DFT results

formula, symmetry, system, functional, result
HgIn2Te2, "P21/m, #11", -, r2SCAN+rVV10, net magnetic moment μ 0.0 μ_B/atom
Ca3LaSn4, "Pmm2, #25", "gap: HSE06, wavelength: 365, period: 100, width: 30, height: 150", "Meep, on r2SCAN", WGP ER (λ = 365 nm) 27.4 dB; wire-grid transmittance T at λ = 365 nm 66 %
RuAsSe, "P21/c, #14", "carriers: holes, per-atom: 0.1", PBEsol, "superconducting transition temperature at a doping of 0.1 holes per atom 4.6 K; T_c (anisotropic, 0.1 holes/atom) 5.1 K; e-ph coupling parameter with 0.1 electrons removed per atom 0.59; ω_log at 0.1 holes/atom 19.5 meV"
EuTa2WS6, P63/mcm, temperature: 300, "Boltzmann equation in PET-OMat, on a structure that the potential relaxed and DFT didn't", "Tr(κ_L)/3 at room temperature (BTE, ML interatomic potential) 7.25 W/mK; BTE-calculated κ_latt in the direction of easiest heat flow at room temperature (ML interatomic potential) 9.59 W/mK; κ_L along the lowest-κ direction at room temperature (MLIP, BTE) 2.59 W/mK; max/min LTC anisotropy at room temperature (MLIP-BTE) 3.71; MLIP-BTE average κ_lat at room temperature with no isotope scattering 7.49 W/mK; average fractional linewidth Γ/ω at room temperature from the phonon BTE with an ML potential 0.43 %"
CsTl2CuTiTe4, P212121, -, PBEsol, crystal density 6.33 g/cm3; decomposition energy (negative if stable) 30 meV/atom
CoCuAl3, P3m1, -, r2SCAN, incompressibility 135 GPa
Gd2Y2O4TeF2, "I4/mmm, #139", -, HSE06, theoretical E_g 2.0 eV
Cu2CdGeSeS3(11-2) surface, "Cm, #8", -, r2SCAN, surface energy per unit area 0.5 J/m^2
ReOs3B4, "P-6m2, #187", -, r2SCAN, electrical resistivity of a square nanowire 8 nm wide at room temperature (r2SCAN) 18.4 μΩ·cm
CaMgSi(102) surface, "Pnma, #62", -, r2SCAN, surface energy per unit area 1.0 J/m^2
ordered BeGe0.5Si0.5N2, "Pc, #7", temperature: 300, HSE06, "largest principal value of the lattice thermal conductivity tensor at room temperature (HSE06, phonon BTE) 83.09 W/mK; directionally averaged lattice thermal conductivity κ_L of the isotopically pure crystal at room temperature from the HSE06 phonon BTE 90.20 W/mK; HSE06-BTE ratio of four-phonon to total scattering for heat-conducting modes at room temperature 1.1 %; cutoff MFP giving half of the total lattice thermal conductivity at room temperature by the BTE with the HSE06 hybrid functional 325.6 nm; lattice thermal conductivity along the a axis at room temperature from the Boltzmann transport equation with HSE06 81.57 W/mK; κ_ph,b (300 K, HSE06 BTE) 78.65 W/mK"
AgMg2AlSe4, "I-42m, #121", -, r2SCAN+rVV10, shear modulus μ 17 GPa; modulus of elasticity in tension 47 GPa